compound; space group; system; functional; remark; result
NiAl (nickel monoaluminide); Pm3̄m; tensile axis ∥ [210], all other σ_ij = 0; DFT-PBEsol; "the same calculation in r2SCAN missed its lab check; in r2SCAN an instability sets in before the peak"; ideal tensile strength σ_ideal at the first Cauchy stress maximum 24.5 GPa
Σ35 (513)[11-2] symmetric tilt grain boundary in fcc Cu; -; tensile test perpendicular to the GB plane at 0 K with fixed in-plane lattice parameters, 40-site bicrystal 4.4 Å wide at its narrowest, GBs 12 Å apart, E_cut = 450 eV; DFT-PBEsol; "not checked against measurements; a rearranged structure's, as its atoms slid first; usually a few % past an instability"; theoretical tensile strength (peak normal stress) 19.8 GPa